Within PBEsol on r²SCAN geometries, Rh migration by the vacancy mechanism in Ru2Al3 (I4/mmm) (on Ru's site, paired with a vacancy of Ru) (remark: not checked against measurements; an upper bound; activation energies built on it missed their lab check) is found to have an activation energy for migration within the (001) plane of 3.22 eV, an upper bound on the 3D migration barrier of 6.72 eV and an energy of the highest solute–vacancy exchange transition state above the lowest-energy solute–vacancy pair of 3.01 eV.